Simulation summary

Zn5PtLa6 (1 0 0) (Cmmm), slab thickness = 7.8 Å | vdW-DF3-opt1 (remark: doubtful: it includes the strain energy of another functional's geometry) | surface energy γ 0.96 J m⁻²
La2Rh2Au (Cmmm), (110) surface, 7.6 Å film | MACE-MPA-0 (machine-learned potential) | surface energy γ 1.01 J m⁻²
Al2Hf3 (1 0 0) (P4_2/mnm), slab thickness = 11.2 Å | HISS (remark: doubtful: it includes the strain energy of another functional's geometry) | surface energy γ 2.22 J m⁻²
AgPtY2 (1 1 0) (P4/mmm), slab thickness = 9.9 Å | r2SCAN | surface energy γ 1.06 J m⁻²
InAu3Sn3 (R-3), (10-11) surface, 13.1 Å film | HSE06 (remark: doubtful: it includes the strain energy of another functional's geometry) | surface energy γ 0.33 J m⁻²
TiCsSeS2 (1 0 0) (P-1), slab thickness = 21.5 Å | HSE06 | surface energy γ 0.24 J m⁻²
CuPt2 (0001) (P6_3/mmc), slab thickness = 6.6 Å | PET-OMat-S (machine-learned potential) | surface energy γ 0.96 J m⁻²
Ga3N2P (1 0 0) (Imm2), slab thickness = 10.2 Å | PBEsol | surface energy γ 1.02 J m⁻²
Ga2Al2BAs5 (R3m), (11-20) surface, 3.9 Å film | r2SCAN | surface energy γ 0.51 J m⁻²
Al3In2PAs4 (0 1 0) (Cm), slab thickness = 4.1 Å | r2SCAN | surface energy γ 0.61 J m⁻²
Rh3Hf2Y (1 1 0) (P4/mmm), slab thickness = 9.1 Å | HISS (remark: doubtful: it includes the strain energy of another functional's geometry) | surface energy γ 1.59 J m⁻²
yttrium scandate (10-11) (R-3), slab thickness = 9.1 Å | PBEsol | surface energy γ 1.72 J m⁻²
CuPdCa3 (0 1 0) (P2_1/m), slab thickness = 8.3 Å | GAM (remark: doubtful: it includes the strain energy of another functional's geometry) | surface energy γ 0.74 J m⁻²
Ba3Ge4 (Immm), (100) surface, 8.5 Å film | PET-MAD-S 1.6 (machine-learned potential) | surface energy γ 0.50 J m⁻²
strontium metasilicate (0 1 0) (Pna2_1), slab thickness = 11.3 Å | HSE06 | surface energy γ 0.60 J m⁻²
Ru4NbY3 (1 1 0) (P4/mmm), slab thickness = 4.6 Å | HSE06 (remark: doubtful: it includes the strain energy of another functional's geometry) | surface energy γ 1.57 J m⁻²
FePd2Ni6 (C2/m), (100) surface, 10.2 Å film | EAM (force field) | surface energy γ 1.99 J m⁻²
La3Bi2Se (P-3m1), (10-10) surface, 11.7 Å film | PBEsol | surface energy γ 1.26 J m⁻²
AuKCl2 (1 0 0) (C2/m), slab thickness = 12.2 Å | mBEEF (remark: doubtful: it includes the strain energy of another functional's geometry) | surface energy γ 0.10 J m⁻²
GaBaGeH (11-20) (P3m1), slab thickness = 4.3 Å | PBEsol | surface energy γ 0.79 J m⁻²
Hf6CN5 (0 1 0) (Cmmm), slab thickness = 13.6 Å | r2SCAN | surface energy γ 1.51 J m⁻²
CuAu (1 1 0) (Pm-3m), slab thickness = 4.3 Å | HSE06 (remark: doubtful: it includes the strain energy of another functional's geometry) | surface energy γ 1.01 J m⁻²
AuCu3-type uranium trialuminide (1 1 1), slab thickness = 9.7 Å | LDA (remark: not the ground state; doubtful: it includes the strain energy of another functional's geometry) | surface energy γ 1.73 J m⁻²
AlAg (1 0 0) (P4/mmm), slab thickness = 7.1 Å | PBEsol | surface energy γ 1.13 J m⁻²
SrNi4In2 (I4/mcm), (101) surface, 5.5 Å film | HSE06 (remark: doubtful: it includes the strain energy of another functional's geometry) | surface energy γ 1.05 J m⁻²
CdPb2SeTe2 (1 0 0) (C2/m), slab thickness = 13.0 Å | PBEsol | surface energy γ 0.36 J m⁻²
AlAuScLi (1 1 0) (F-43m), slab thickness = 6.8 Å | LDA (remark: doubtful: it includes the strain energy of another functional's geometry) | surface energy γ 1.55 J m⁻²
CuAg8 (0 1 0) (P-1), slab thickness = 9.7 Å | PBEsol | surface energy γ 1.22 J m⁻²
AlB2-type ScB2 (P6/mmm), (10-11) surface, 17.1 Å film | PBEsol | surface energy γ 2.60 J m⁻²
Mn3Fe4 (I4/mmm), (101) surface, 8.2 Å film | MEAM (force field) | surface energy γ 2.12 J m⁻²
scheelite SrWO4 (I41/a), (101) surface, 14.8 Å film | MACE-MPA-0 (machine-learned potential) | surface energy γ 0.66 J m⁻²
AlMo2Ti (1 1 0) (F-43m), slab thickness = 4.4 Å | EAM (force field) | surface energy γ 1.51 J m⁻²